C30H38N6O4 (P-1) was studied in DFT-HSE06, where its calculated band gap equals 3.80 eV. Within DFT-r2SCAN, RhAuSn2 (P-3m1) is found to have a bulk modulus of 119 GPa. Within DFT-r2SCAN, Y2ZrIr3 (P-3m1) is found to have a states at Fermi level with spin-orbit coupling of 0.59 per eV per atom and a cohesive energy with spin-orbit coupling of 6.32 eV/atom. Within DFT-r2SCAN, Ti2CSb (P63/mmc) is found to have a shear modulus of 53.6 GPa, a Young's modulus of 143 GPa, a Poisson ratio of 0.34, a density of 6.38 g/cm³, a hydrostatic bulk modulus of 146 GPa and a universal anisotropy index of 2.6.